optB88-vdW predicts that Zr-site Sc (site 3 of 3) in trigonal Zr3SSe3Te2 (No. 156) (substitution level 1/12) (remark: doubtful: it includes the strain energy of another functional's geometry) has a substitution energy of -0.24 eV.

vdW-DF predicts that Cu-site Ni in tetragonal BaCu2O2 (No. 141) (substitution level 1/12) has a substitution energy of 0.60 eV.

rVV10 predicts that the rhombohedral PdSnSe2 (11-20) surface (No. 166) (7.9 Å slab) has a density of states within about 0.2 eV of the Fermi level of 0.609 states/eV per atom.

r2SCAN gives Ta substituting for Ti in Ti2CrZn (P4/mmm) (1 in 16) a substitution energy of 0.15 eV.